First-principles data

low-density a-InGaZnO₄ model with ρ = 5.24 g·cm⁻³, 24 Ga atoms, non-defective cell, melt-quench realization 4 by LAK on r2SCAN geometries (remark: such values missed their lab check; a learned potential made the glass) => average magnitude of the ⁷¹Ga quadrupole coupling constant C_Q over all Ga atoms 15.9 MHz, mean absolute ⁷¹Ga C_Q of the 22 GaO4 sites 15.9 MHz